Within r2SCAN-L, orthorhombic perovskite LaYO3 (element: Y) is found to have a change of ⁸⁹Y's mean shielding with volume of 6.39 ppm per % and a largest span of ⁸⁹Y's shielding of 118 ppm.